DFT results

Compound  Symmetry  Functional  B0 [GPa]
CsNi4Ge3  P4/mmm  r²SCAN+rVV10  65
Mg2TiRu2  I4/mmm  DFT-r2SCAN  97
Ni7Ga2O10  P1  r²SCAN+U  196
ScCoC2  P4/nmm  DFT-r2SCAN  216